When a wurtzite Al0.67Sc0.33N(0001) film sandwiched between two Mo(110) electrodes under short-circuit boundary conditions (8 cation planes thick, ordered alloy with zigzag chains of the rarer cation, bcc Mo strained to fit the film, abrupt single-domain model, with Sc in place of all the outermost cations at its top interface, polarized away from the top interface, at the interface that the polarization points toward) is calculated with r2SCAN+rVV10 (remark: not checked against measurements), the areal density of Al(film)–Mo(electrode) contacts is 19.3 per nm², the minimum distance between Al in the film and Mo in the electrode is 2.75 Å, the mean contact distance d(Al_film–Mo_electrode) is 3.01 Å, the areal density of Sc(film)–Mo(electrode) contacts is 15.7 per nm², the minimum distance between Sc in the film and Mo in the electrode is 2.77 Å and the mean contact distance d(Sc_film–Mo_electrode) is 3.42 Å.